First-principles data

two-layer ZrSSe on ZrS2 heterostructure in the AbC AcB stacking, with Se-Zr-S sequence from the bottom in the top layer, sites lettered from the bottom, anions in capitals, strained to a common lattice
functional: HSE06 on r2SCAN+rVV10 geometries
remark: not checked against measurements
calculated bandgap: 1.37 eV

reaction NiCp(NO)* → Ni(NO)* + (Cp)* on Ni/Si-terminated NiSi(111) precovered with 2.6 Si per nm², 1.16 nm² cell
functional: RPBE//rev-vdW-DF2
remark: the path may rise further; only an estimate, as no saddle converged
saddle-point energy with respect to the gaseous reactant: 0.71 eV

monoclinic ZrO2 (P21/c, monoclinic), Si_Zr–Ge_Zr complex, charge +1, C1 symmetry, local vibrational mode: the highest of 3, mainly a stretch of O-Si
functional: r2SCAN
remark: its lab check passed, but had no case like this
change in harmonic wavenumber when the defect's silicon-28 atom is replaced by silicon-30: -7.5 cm-1
harmonic isotopic shift on replacing ¹⁶O with ¹⁸O at a site 1.64 Å from the defect's Si: -30.3 cm-1

YAG (Y3Al5O12) (Ia-3d, cubic), point defect Ba_Al, on the 24d site with 4 O neighbours at a mean 1.77 Å
functional: DD-RSH-CAM
remark: this charge state isn't settled
shortest Ba–O separation, defect charge +3: 2.33 Å
Ba dopant offset from the lattice site at q = +3: 0.60 Å
shortest Ba–O separation, defect charge +1: 2.35 Å
Ba dopant offset from the lattice site at q = +1: 0.67 Å
shortest Ba–O separation, defect charge -1: 2.30 Å
Ba dopant offset from the lattice site at q = -1: 0.01 Å

isolated Hf atom on substrate-free 1T-HfSe2 single layer with a cross-layer Se vacancy pair on nearest-neighbour top and bottom sites, where it lands
functional: r2SCAN+rVV10
remark: the spin state depends on the k-mesh
m_Hirshfeld(Hf): 0.17 Bohr magnetons
spin moment of the whole cell (N↑ − N↓): 2 Bohr magnetons

bilayer of α-In2Se3-type Al2Te3 (fourfold side up) on α-In2Se3-type Al2Te3 (fourfold side down) midway between AbBcA BcAaB and AbBcA CaBbC stacking, sites lettered from the bottom, anions in capitals
functional: r2SCAN+rVV10
remark: not checked against measurements
energy relative to the AbBcA BcAaB stacking: 23.05 meV per unit cell
interlayer distance between facing atomic planes: 3.672 Å

a-HfOF2, reaction Hf* + F* + SiH4(g) → HfH* + SiH3F(g) at a top Hf atom (originally bonded to 6 F), 1.39 nm² cell
functional: HSE06-D3(BJ)//r2SCAN+rVV10
remark: not checked against measurements; one site of one small amorphous model
reaction energy of the ligand's uptake: 0.98 eV

amorphous Ga2O3, O atom (bonded to 3 Ga; to 4 Ga without the defect; 3.92 Å from the defect) at interstitial H (charge -1; as H on metal; nearest metals Ga at 1.6 Å, Ga at 1.9 Å, Ga at 2.9 Å, Ga at 3.0 Å and Ga at 3.4 Å)
functional: r2SCAN
remark: not checked against measurements; a learned potential made the glass; usually not the lowest form at this charge; includes a lasting rearrangement of the glass; without the cell's charged background, about 0.2 eV higher per unit of positive charge; with the core hole its sign may differ
initial-state contribution to the O 1s binding energy shift from the average over O atoms in the defect-free film: 0.17 eV
O 1s BE shift (initial state only, same atom, defective minus pristine): -0.32 eV

GaN, Mg_Ga–Li_Ga complex, charge -1, spin 1, about Cs symmetry, nucleus: Ga with 4 N at 1.90 to 1.96 Å, 3.93 Å from the atom with the most spin, mean of 2 alike
functional: HSE06
remark: the isotropic part lacks core polarization
isotropic hyperfine parameter a(⁶⁹Ga): -48.6 MHz
⁶⁹Ga anisotropic hyperfine parameter b (A∥ = a + 2b): 0.67 MHz

gas-phase dissociative ionization e⁻ + Co(CO)(NO)(PMe3) → Co(NO)(PMe3) + CO⁺ + 2 e⁻
functional: B2GP-PLYP-D3(BJ)//ωB97X-D3(BJ)
remark: not checked against measurements
reaction threshold energy from thermochemistry at 0 K: 15.67 eV

the reaction SiH4* → SiH3* + H* on Si-terminated IrSi(011) (axes b < a < c) precovered with 2.5 CH2CHCH2 per nm², 1.57 nm² cell
functional: harmonic transition-state theory on r2SCAN+rVV10//rev-vdW-DF2
remark: the same calculation in rev-vdW-DF2 missed its lab check on clean surfaces' barriers
200 °C forward rate constant, log10(k/s⁻¹): 11.1
300 °C forward rate constant, log10(k/s⁻¹): 11.0
400 °C forward rate constant, log10(k/s⁻¹): 11.0
300 °C reverse rate constant per site at unit coverages, log10(k/s⁻¹): -7.4

4H-SiC (P63mc, hexagonal), N_C–As_Si complex, in its lowest form at each charge
functional: r2SCAN
remark: not checked against measurements
(+1/0) level relative to the valence band maximum: 1.41 eV
pressure coefficient of the (+1/0) transition level relative to the valence band maximum: 14 meV/GPa
pressure dependence of the (+1/0) level depth below E_C, d(E_C − E_T)/dP: -12 meV/GPa

bare Mo(110) surface, ordered monolayer of the phosphonic acid C6H2F5O3P (R-PO(OH)2 → RPO3H* + ½ H2, R = pentafluorophenyl), 3.58 molecules per nm², 2 per cell
functional: BEEF-vdW on rev-vdW-DF2 geometries
remark: not checked against measurements
grafting energy per molecule from the vapour onto the ungrafted surface (favourable when negative): -2.65 eV
work function of the bare surface: 4.78 eV

low-cristobalite SiO2 (101) facet terminated by single silanols at 4.9/nm², O atom (in CrHO3; bonded to Cr; one of 2 alike) of the adsorbed product of the step O-CrO2Cl* + H2O → O-CrO2(OH)* + HCl (earlier: CrO2Cl2 binds at O-H and loses Cl as HCl), coverage 0.61 per nm²
functional: r2SCAN on r2SCAN+rVV10 geometries
remark: the product may have lower forms
atoms-in-molecules (AIM) charge on O in the ground state: -0.63 e
peak-to-peak variation of the initial-state oxygen 1s shift among like atoms: 0.28 eV

TiN (Fm-3m, cubic), vacancy-mediated migration of Bi, on Ti's site, paired with a vacancy of Ti
functional: r2SCAN
remark: not checked against measurements
solute–vacancy binding energy (positive = attractive): 0.49 eV

F-43m 3C-SiC with Be impurities filling 3.12% of the Si sites (N_Be = 1.5×10²¹ cm⁻³), periodic array of neutral dopants, at the undoped r2SCAN lattice, site symmetry 3m, no spin-orbit coupling
functional: HSE06 on r2SCAN geometries
remark: not checked against measurements; another form is close in energy, and other methods may prefer it; its carriers are neither clearly free nor bound
doping-induced shift of the lowest level of the split conduction band edge (minority spin): 0.086 eV
spectral weight carried by the lowest level split from the bottom of the conduction band, for minority spin: 33 %
ΔE on doping, 2nd-lowest split CBM level (minority spin): 0.173 eV
CBM spectral weight in the second lowest of its split levels (minority spin): 66 %

hydroxylated m-HfO2(001) (7.6 μ-OH per nm²), band of the antisymmetric Hf-O stretch of O bonded to three Hf (the 3rd highest in wavenumber of 3 such; one mode per cell) at the reacting site after the step O-H* + O-HfCl3* → (O)2HfCl2* + HCl (earlier: HfCl4 binds at O-H and loses Cl as HCl; one surface proton had also moved), 1.1 nm² cell
functional: r2SCAN+rVV10
remark: not checked against measurements; the product may have lower forms; less sure, as it couples to atoms that were held
surface-normal component of the infrared intensity per cell: 1.2 km/mol

AlN, point defect Ru_Al, charge 0, spin 1/2, about C1 symmetry, nucleus: Al with 4 N at 1.88 to 1.90 Å, 3.13 Å from the atom with the most spin
functional: r2SCAN on HSE06 geometries
remark: the isotropic part lacks core polarization
²⁷Al Fermi contact coupling A_iso: 8.73 MHz
²⁷Al dipolar hyperfine coupling b (A_∥ = a_iso + 2b): 0.81 MHz

short-circuited Pt(001)/PbZr0.5Ti0.5O3(001)/Pt(001) capacitor with a tetragonal P4mm film, 16 cation planes thick, ending in (Zr,Ti)O2 below and PbO above, ordered alloy, fcc Pt strained to fit the film, abrupt single-domain model, polarized away from the top interface, at the interface that the polarization points toward
functional: r2SCAN+rVV10
remark: not checked against measurements
distance between the film's outermost cation plane and the first electrode plane: 2.14 Å
buckling of the first electrode layer: 0.17 Å
net charge of the nearer electrode half by Bader partitioning, normalised to interface area: -2.40 e/nm²
mean Bader charge on the outermost oxygen atoms of the film: -1.22 e
maximum vertical offset Δz of the film's O from its outermost cations (positive toward the electrode): -0.18 Å

reaction ScHCp2* → ScCp2* + H* on Al/Sc-terminated Al3Sc(111)
functional: harmonic transition-state theory on optB88-vdW//rev-vdW-DF2
remark: the same calculation in rev-vdW-DF2 missed its lab check on barriers; an adsorbate's ring lies on the surface, and has nearly left its metal
200 °C forward rate constant, log10(k/s⁻¹): 11.4
300 °C forward rate constant, log10(k/s⁻¹): 11.7
400 °C forward rate constant, log10(k/s⁻¹): 11.9

adjacent substitutional rhenium (on the molybdenum site) and oxygen (on the selenium site) in free-standing monolayer 2H-MoSe2
functional: HSE06
remark: such sites, shapes and spins missed their lab check
μ_spin, net, at charge +1: 0.0 Bohr magnetons
distance from Re to the nearest O atom, charge state q = +1: 2.03 Å
net atomic charge of Re from Bader analysis, charge state +1: 0.91 e
distance from O to the nearest Re atom, charge state q = +1: 2.03 Å
net atomic charge of O from Bader analysis, charge state +1: -1.08 e
μ_spin, net, at charge 0: 1 Bohr magnetons

Ta(CH2)(CH3)2Cl2–H bond-breaking step Ta(CH3)3Cl2* → Ta(CH2)(CH3)2Cl2* + H* on Al-terminated Al3Ta(110) with 7.2 CH3 nm⁻² preadsorbed, 1.4 nm² cell
functional: rev-vdW-DF2
remark: this method missed its lab check on clean surfaces' barriers; the layer has a lower arrangement that the search missed; a lower path may have been missed
activation energy from the adsorbed reactant: 1.74 eV
saddle-point energy with respect to the gaseous reactant: 1.38 eV

amorphous Si2N2O with 1.7 NH2, 3.4 OH and 3.4 NH per nm², O atom (in C2HF3O2; bonded to C, and to Si of the surface) of reacted CF3COOH (inserted into a surface Si-N bond), coverage 0.85 per nm²
functional: HSE06 ΔSCF on r2SCAN+rVV10 geometries
remark: its lab check passed, but had no case like this; one small patch, and a learned potential made the glass; the surface is metastable, as it has a lower form; other products may be lower
O 1s binding energy (referenced to the vacuum level of the adsorbate-free surface, calibrated to one measured line): 537.55 eV
O 1s core-level shift with respect to the substrate line: 1.23 eV

short-circuited Ru(0001)/ZrO2(111)/Ru(0001) capacitor with a polar Pca2_1 film, 6 cation planes thick, hcp Ru strained to fit the film, abrupt single-domain model, polarization counted from cubic fluorite, with 1/2 H added for each outermost cation at its top interface, polarized toward the top interface, at the interface that the polarization points toward
functional: r2SCAN+rVV10
remark: not checked against measurements
areal density of H(film)–Ru(electrode) contacts: 4.4 per nm²
d_min(H_film–Ru_electrode): 1.66 Å
interatomic distance averaged over H(film)···Ru(electrode) contacts: 1.66 Å
areal density of O(film)–Ru(electrode) contacts: 6.6 per nm²
d_min(O_film–Ru_electrode): 2.05 Å
interatomic distance averaged over O(film)···Ru(electrode) contacts: 2.12 Å

amorphous In-Ga-Zn oxide (In:Ga:Zn = 5:1:6), Zn atom (bonded to 5 O at 1.99 to 2.27 Å) (the lower in coupling of 2 such), defect-free, quenched sample 6
functional: HSE06 on r2SCAN geometries
remark: such values missed their lab check; a learned potential made the glass
zinc-67 quadrupolar coupling C_Q: 13.0 MHz

reaction NiCl2(g) + 2/3 NH3(g) → Ni(s) + 1/3 N2(g) + 2 HCl(g)
functional: rev-vdW-DF2
remark: this method missed its lab check, putting depositions too far uphill
electronic energy of reaction: -0.87 eV
thermodynamic driving force as ΔG of reaction at 200 °C, each gas at 1 bar: -1.29 eV
thermodynamic driving force as ΔG of reaction at 300 °C, each gas at 1 bar: -1.35 eV
thermodynamic driving force as ΔG of reaction at 400 °C, each gas at 1 bar: -1.40 eV

aqueous hydrolysis of the Si–O bond in the Zr silicate model cluster Si(OH)3-OZr(OH)3 with the assistance of H3PO4, 3 further explicit waters, etchant at 1 mol/L, associative path
functional: LC-ωPBE-D3(BJ)/SMD//B3LYP-D4
remark: this method missed its lab check; the change with temperature is unreliable; the metal has fewer neighbors than in many solids, so may react far more easily than its film; the metal may hold too few waters; forms with a further bridge, which can be much lower, were left out
log10 of the Eyring rate constant per bond (s⁻¹) at 80 °C and 1 M etchant: 0.7
log10 of the Eyring rate constant per bond (s⁻¹) at 160 °C and 1 M etchant: 2.8

ordered Ga0.5Al0.5Sb (P-4m2, tetragonal), point defect Ru_Al, an ordered alloy
functional: HSE06
upper limit of the stable charge-state range: 1 e

non-crystalline In-Ga oxide of metal composition In:Ga = 1:5, In atom (bonded to 5 O; 3.87 Å from the defect) at an O vacancy holding two H (charge +2; as one H on metal and a hydroxyl; the missing O was bonded to 3 Ga; nearest metals Ga at 1.9 Å, Ga at 2.2 Å, Ga at 2.3 Å, In at 3.5 Å and Ga at 3.7 Å)
functional: r2SCAN
remark: not checked against measurements; a learned potential made the glass; without the cell's charged background, about 0.2 eV higher per unit of positive charge; with the core hole its sign may differ
initial-state contribution to the In 1s binding energy shift from the average over In atoms in the defect-free film: 0.28 eV
In 1s BE shift (initial state only, same atom, defective minus pristine): 0.11 eV

H loss from SiH4* to give SiH3* and H* on the Si-terminated (10-12) facet of TaSi2 already carrying 7.9 Br adatoms per nm², 1.53 nm² cell
functional: harmonic transition-state theory on RPBE//rev-vdW-DF2
remark: the layer has a lower arrangement that the search missed; the surface itself rearranges; the layer rearranges into a higher form than its reference, and a lower one may exist; may include a further rebuilding of the surface; getting through the layer probably has a higher barrier
log10 of the reactive sticking coefficient at 300 °C, neglecting site blocking by the layer: -19.4

the reaction Ti(CH3)Cl3(g) + 7 SiH3Cl(g) → TiSi2(s) + 5 SiCl2(g) + 10 H2(g) + CH4(g)
functional: optB88-vdW//rev-vdW-DF2
remark: this method missed its lab check, putting depositions too far uphill
electronic energy of reaction: 5.73 eV
thermodynamic driving force as ΔG of reaction at 200 °C, each gas at 1 bar: 0.78 eV
thermodynamic driving force as ΔG of reaction at 300 °C, each gas at 1 bar: -0.15 eV
thermodynamic driving force as ΔG of reaction at 400 °C, each gas at 1 bar: -1.09 eV

clean GaAs(110), strained by −3.0% in its plane, reaction AsH3(g) → AsH2* + H* (dissociative adsorption; AsH2 goes to the Ga atom and H to the As atom) at two bonded surface atoms (bare Ga and bare As), 1.27 nm² cell
functional: transition-state theory on rev-vdW-DF2//r2SCAN+rVV10
remark: r2SCAN+rVV10 missed its lab check on barriers
log10 r (r in s⁻¹ per free site), from the gas phase at 1 Torr and 400 °C: -1.9
log10 r (r in s⁻¹ per free site), from the gas phase at 1 Torr and 550 °C: -1.0
log10 r (r in s⁻¹ per free site), from the gas phase at 1 Torr and 700 °C: -0.4
log10 k (s⁻¹) for barrier crossing from the adsorbed state, 400 °C: 5.3
log10 k (s⁻¹) for barrier crossing from the adsorbed state, 550 °C: 6.6
log10 k (s⁻¹) for barrier crossing from the adsorbed state, 700 °C: 7.6